{"formula": "Ir3Rh5", "sg": "Pmm2", "case": "neutral Rh vacancy (site 2 of 4), 32-atom cell", "xc": "DFT (r2SCAN)", "average DOS within approximately ±0.4 eV of the Fermi level [states/eV per atom]": 1.153}